DFT results

[r²SCAN+rVV10] SnS(100) covered by GaS(0001): work of separation = 0.291 J/m², shortest distance across = 3.50 Å, interface dipole = -0.0234 eV
[r²SCAN+rVV10] Fm-3m Pd(100) on Cmcm SnSe(010): shortest distance across = 2.50 Å, interface dipole = 1.26 eV